[r²SCAN+rVV10] NaInGeTe4 [I-4, no. 82]: Te 5s electron count per atom (filled states) = 1.8, centroid of the occupied Te 5s PDOS (E_VBM = 0) = -10.26 eV, Te 5p electron count per atom (filled states) = 4.4, centroid of the occupied Te 5p PDOS (E_VBM = 0) = -1.63 eV